Simulation summary

compound  theory  work of separation [J/m2]  closest atomic contact across the interface [Å]  Φ(film) − Φ(substrate) [eV]
LaSe (100) (Fm-3m) on a Fe (100) (Im-3m) substrate  r²SCAN+rVV10  1.45  2.55  -1.47